First-principles data

* Sr2Cu3Se2O2 (space group I4/mmm): r2SCAN+SOC (remark: doubtful: a missing or small moment may come from starting with too little spin, or none) average DOS within approximately ±0.4 eV of the Fermi level 0.274 states/eV per atom
* Mg2YAs2, (11-20) film, about 11 Å thick (on the ordered crystal's own axes), with Cd for the outermost Mg: HSE06 hybrid DFT average DOS within approximately ±0.2 eV of the Fermi level 0.246 states/eV per atom
* Ti2FeAl3 (space group P63/mmc): DFT (PBEsol) average DOS within approximately ±0.4 eV of the Fermi level 1.032 states/eV per atom, largest local magnetic moment (spin contribution) 0.002 Bohr magnetons
* Eu2SeS3 (space group Imm2): DFT (PBEsol) theoretical density 5.699 g cm⁻³, mean NN distance 2.569 Å, lattice parameter along the a axis 4.051 Å, cell length b 12.68 Å, lattice constant c 5.435 Å, mean nearest-neighbor distance d_NN(Se) 2.232 Å